Computed values

r2SCAN meta-GGA run on Y4Mg5Zr [P4/mmm, tetragonal] finished: electrons outside the atoms per formula unit = 0.18
r2SCAN+rVV10 run on Ni(ClO4)2 [R-3, rhombohedral], at 300 K finished: frequency below which heat is carried in 100 nm grains (50%) = 72 cm-1
r2SCAN meta-GGA run on CuAg2Au [I4/mmm, tetragonal], 197Au nuclear gamma resonance (NGR) spectrum finished: quadrupole splitting (Au) = 0.12 mm/s
r2SCAN with spin–orbit coupling run on CaLaCo4 [R3m, rhombohedral] finished: orbital moments (spins along c, La) = -0.013 μB, orbital moments (spins along a, La) = -0.019 μB
r2SCAN meta-GGA run on Ba5RhAu2 [C2/c, monoclinic] finished: field gradient Vzz (Au) = -9.53 ×10²¹ V/m², field gradient's asymmetry (Au) = 0.85, quadrupole coupling size (Au) = 126 MHz, highest NQR line (Au) = 70.2 MHz
r2SCAN meta-GGA run on YAg7F12 [P-1, triclinic] finished: net moment = 0.0 μB/atom
r2SCAN with spin–orbit coupling run on Hf3FeN [Cmcm, orthorhombic] finished: magnetic anisotropy constant = 1.32 MJ/m³, magnetic anisotropy energy = 0.64 meV per magnetic atom
r2SCAN with HSE06 band edges run on La3BO3N2 [Pnma, orthorhombic], O-on-N antisite, site 4c at 0.23 0.25 0.53, in the growth that favours it most (remark: further charges may be stable) finished: formation energy with Fermi level at valence band top (charge +1) = -1.85 eV, formation energy with Fermi level at valence band top (charge 0) = 0.28 eV